{"compound": "LuK3Br6", "space_group": "P-31c, #163", "method": "r2SCAN+rVV10", "magnetic moment [μB/atom]": 0.00}
{"compound": "B2S2O9", "space_group": "C2", "method": "r2SCAN meta-GGA", "magnetic moment [μB/atom]": 0.00}
{"compound": "PtNa2Se2", "space_group": "Cmc21, #36", "method": "vdW-DF-cx", "magnetic moment [μB/atom]": 0.00}
{"compound": "Cs2TlLuF6", "space_group": "P21/c", "method": "r2SCAN meta-GGA", "magnetic moment [μB/atom]": 0.00}
{"compound": "Bi2GdO4F", "space_group": "P2/m, #10", "method": "r2SCAN meta-GGA", "magnetic moment [μB/atom]": 0.00}
{"compound": "NbSnS2", "space_group": "P63/mmc, #194", "method": "GGA-PBE", "magnetic moment [μB/atom]": 0.00}
{"compound": "ThMnPdSi2", "space_group": "P42/mmc", "method": "r2SCAN meta-GGA", "remark": "the magnetic order is undecided", "magnetic moment [μB/atom]": 0.00}
{"compound": "Rh4Y4Si7", "space_group": "Cmme, #67", "method": "r2SCAN meta-GGA", "magnetic moment [μB/atom]": 0.00}
{"compound": "Li2FeSiO4", "space_group": "Pnma", "method": "r2SCAN+U", "magnetic moment [μB/atom]": 0.00}
{"compound": "ZrTiNb", "space_group": "P3m1", "method": "GGA-PBE", "magnetic moment [μB/atom]": 0.00}
{"compound": "GdOBr", "space_group": "P4/nmm, #129", "method": "r2SCAN+rVV10", "magnetic moment [μB/atom]": 0.00}
{"compound": "Zn2Pd3Sc", "space_group": "Cmmm, #65", "method": "r2SCAN meta-GGA", "magnetic moment [μB/atom]": 0.00}